Computed values

Crystal; Symmetry; Case; Functional; Remark; Result
MgIrCoAl; F-43m; Zn substituting for Co, 1 in 8; HSE; doubtful; substitutional energy -3.2 eV
YRuSb2; P4/nmm; -; r²SCAN; -; mean density of states in a window of roughly ±0.2 eV centred on EF 0.364 states/eV per atom
TiIr2Al8; Immm; -; GGA-PBEsol; -; K0 139 GPa
W2Mo7Pt3; Pm; Zr substituting for W (site 2 of 2), 1 in 4; r²SCAN; -; substitutional energy -0.6 eV